{"formula": "ordered YAl0.5Ga0.5O3", "sg": "P2_1/c, #14", "xc": "HLE16", "hole mass (harmonic mean over directions) [m_e]": 1.391}
{"formula": "Ba2SrCaO4", "sg": "P4/mmm", "xc": "rSCAN", "remark": "doubtful", "hole mass (harmonic mean over directions) [m_e]": 0.874}
{"formula": "BaGe7As10P2", "sg": "P-1", "xc": "DFT (r2SCAN)", "hole mass (harmonic mean over directions) [m_e]": 0.411, "energy of mixing from BaGe7P12 and BaGe7As12 in the R-3 structure [meV/atom]": 5.885}
{"formula": "Ca4BiTe2I", "sg": "I4/mmm, #139", "xc": "DFT (LDA)", "hole mass (harmonic mean over directions) [m_e]": 0.356}
{"formula": "ordered K1.25Na0.75O", "sg": "Imm2, #44", "xc": "DFT (LDA)", "remark": "doubtful", "hole mass (harmonic mean over directions) [m_e]": 3.534}
{"formula": "ordered HfS0.5Se1.5", "sg": "Pmn2_1, #31", "case": "freestanding sheet, 1L", "xc": "rVV10", "hole mass (harmonic mean over directions) [m_e]": 0.192}
{"formula": "LiNbOsSn", "sg": "F-43m, #216", "xc": "DFT (r2SCAN)", "hole mass (harmonic mean over directions) [m_e]": 0.479}
{"formula": "CaBiSbO4", "sg": "Cm", "xc": "DFT (r2SCAN)", "hole mass (harmonic mean over directions) [m_e]": 1.945, "shear modulus (Hill average) [GPa]": 27.24, "Young's modulus (Hill average) [GPa]": 68.38, "highest zone-centre vibration of the computed cell [cm⁻¹]": 555.2, "energy of mixing from CaBi2O4 and CaSb2O4 in the C2/m structure [meV/atom]": 8.279, "Poisson's ratio (Hill average)": 0.255}
{"formula": "Sr3Zr2PbO9", "sg": "P-3m1", "xc": "DFT (r2SCAN)", "remark": "doubtful", "hole mass (harmonic mean over directions) [m_e]": 1.262}
{"formula": "Sn3GeS4Se4", "sg": "Pm", "xc": "optB88-vdW", "hole mass (harmonic mean over directions) [m_e]": 0.483}
{"formula": "ordered Cs2AuCuTe0.5SeS0.5", "sg": "P1, #1", "xc": "DFT (r2SCAN)", "remark": "doubtful", "hole mass (harmonic mean over directions) [m_e]": 0.502}
{"formula": "K2LiAlP2", "sg": "Ibam, #72", "xc": "DFT (LDA)", "hole mass (harmonic mean over directions) [m_e]": 2.089}